## cluster of 4 Sn atoms on adsorbate-free Si(100) in the p(2×2) buckled-dimer reconstruction, lowest flat-lying form
r2SCAN+rVV10 results
remark: the flat form isn't level
shortest intracluster Sn–Sn distance: 3.02 angstrom
distance to the nearest surface Si atom: 2.64 angstrom
net Bader charge of the cluster: 0.96 e
cluster-projected net spin moment, Hirshfeld scheme: 0.0 Bohr magnetons
adhesion energy relative to the free cluster frozen in its supported geometry (positive = bound): 8.62 eV

## Sn_5 cluster on hydroxylated α-Al2O3(0001) with 15.3 bridging OH groups per nm², lowest heaped or upright form
r2SCAN+rVV10 results
shortest intracluster Sn–Sn distance: 2.80 angstrom
distance to the nearest surface O atom: 2.23 angstrom
net Bader charge of the cluster: -0.01 e
cluster-projected net spin moment, Hirshfeld scheme: 0.0 Bohr magnetons
adhesion energy relative to the free cluster frozen in its supported geometry (positive = bound): 1.32 eV

## cluster of 3 Sn atoms on adsorbate-free tetragonal W2N(001) isostructural with β-Mo2N, lowest flat-lying form
GGA-PBEsol results
remark: the surface is metastable, as it has a lower form
shortest intracluster Sn–Sn distance: 3.11 angstrom
distance to the nearest surface N atom: 2.48 angstrom
net Bader charge of the cluster: 0.01 e
cluster-projected net spin moment, Hirshfeld scheme: 0.0 Bohr magnetons
adhesion energy relative to the free cluster frozen in its supported geometry (positive = bound): 8.97 eV

## 4-atom tin cluster on the (0001) surface of ruthenium, lowest flat-lying form
r2SCAN+rVV10 results
remark: the program warned about an electronic state
shortest intracluster Sn–Sn distance: 3.08 angstrom
distance to the nearest surface Ru atom: 2.68 angstrom
net Bader charge of the cluster: 1.09 e
cluster-projected net spin moment, Hirshfeld scheme: 0.0 Bohr magnetons
adhesion energy relative to the free cluster frozen in its supported geometry (positive = bound): 12.49 eV

## clean TiN(100) surface with an adsorbed Sn_3 cluster, lowest flat-lying form
r2SCAN+rVV10 results
shortest intracluster Sn–Sn distance: 2.89 angstrom
distance to the nearest surface N atom: 2.36 angstrom
net Bader charge of the cluster: -0.37 e
cluster-projected net spin moment, Hirshfeld scheme: 0.0 Bohr magnetons
adhesion energy relative to the free cluster frozen in its supported geometry (positive = bound): 4.09 eV

## 6-atom tin cluster on the (110) surface of molybdenum, lowest flat-lying form
r2SCAN+rVV10 results
shortest intracluster Sn–Sn distance: 2.97 angstrom
distance to the nearest surface Mo atom: 2.74 angstrom
net Bader charge of the cluster: -0.39 e
cluster-projected net spin moment, Hirshfeld scheme: 0.0 Bohr magnetons
adhesion energy relative to the free cluster frozen in its supported geometry (positive = bound): 16.79 eV

## a 6-atom Sn cluster on Ta(110), lowest flat-lying form
r2SCAN+rVV10 results
shortest intracluster Sn–Sn distance: 2.96 angstrom
distance to the nearest surface Ta atom: 2.80 angstrom
net Bader charge of the cluster: -1.63 e
cluster-projected net spin moment, Hirshfeld scheme: 0.0 Bohr magnetons
adhesion energy relative to the free cluster frozen in its supported geometry (positive = bound): 16.70 eV

## a 3-atom Sn cluster on α-cristobalite SiO2(101) with 4.9 single silanols per nm², lowest heaped or upright form
r2SCAN+rVV10 results
remark: may include a change of the surface itself
shortest intracluster Sn–Sn distance: 2.66 angstrom
distance to the nearest surface H atom: 2.84 angstrom
net Bader charge of the cluster: 0.10 e
cluster-projected net spin moment, Hirshfeld scheme: 0.1 Bohr magnetons
adhesion energy relative to the free cluster frozen in its supported geometry (positive = bound): 0.55 eV

## adsorbed tin cluster of 4 atoms on clean distorted cubic TaN(100), lowest flat-lying form
GGA-PBEsol results
remark: a soft, vacancy-free slab, unlike the real crystal
shortest intracluster Sn–Sn distance: 3.08 angstrom
distance to the nearest surface N atom: 2.27 angstrom
net Bader charge of the cluster: 0.30 e
cluster-projected net spin moment, Hirshfeld scheme: 0.0 Bohr magnetons
adhesion energy relative to the free cluster frozen in its supported geometry (positive = bound): 8.08 eV

## 6-atom tin cluster on the (110) surface of tungsten, lowest heaped or upright form
r2SCAN+rVV10 results
shortest intracluster Sn–Sn distance: 2.93 angstrom
distance to the nearest surface W atom: 2.67 angstrom
net Bader charge of the cluster: -0.14 e
cluster-projected net spin moment, Hirshfeld scheme: 0.0 Bohr magnetons
adhesion energy relative to the free cluster frozen in its supported geometry (positive = bound): 14.85 eV